First-principles data

Formula & Space group & System & measured & Functional & Result \\
\hline
ZnSn3O4 & P4/mmm & - & - & PBE & D_calc 5.555 g/cm3; mean NN distance 2.176 Å; lattice parameter a 3.423 Å; lattice parameter c 12.39 Å; average distance from the Zn site to its 6 nearest neighbors 2.249 Å \\
4H-zinc sulfide & - & - & a = 3.814, c = 12.46 Å (4H); ZnS (hexagonal, P63mc): density 4.09 g/cm³ & PBEsol & lattice parameter a 3.787 Å; lattice parameter c 12.40 Å; D_calc 4.204 g/cm3; mean NN distance 2.320 Å; shortest bond length from S to its first coordination sphere 2.319 Å; maximum distance from S to its first-shell neighbors 2.325 Å \\
Ga3InAs4 (gallium indium arsenide) & P-43m & - & In0.25Ga0.75As (alloy, F-43m): band gap 1.18 eV (film, strained on GaAs, optical measurement) & PBE0 & calculated bandgap energy 1.60 eV \\
CdMnSe2 (cadmium manganese selenide) & R-3m & -0.75% uniaxial strain along [0001] & - & PBE & mean atomic volume 21.8 Å3/atom \\